First-principles data

DFT-PBEsol gives magnesium oxide (MgO) (space group Fm-3m) an isotropic Poisson ratio (VRH) of 0.187, a longitudinal wave velocity of the polycrystalline aggregate of 9.612 km s⁻¹, a transverse wave speed cT in a polycrystalline solid of 5.964 km s⁻¹ and a Debye characteristic temperature from elastic data of 930.1 K. As measured, it has a Poisson's ratio of 0.18 (cubic), a longitudinal speed of sound of 9.32 km/s (293 K), a transverse speed of sound of 6.05 km/s (periclase, 298 K, isotropic aggregate (VRH)) and a Debye temperature of 950 K (cubic, single crystal).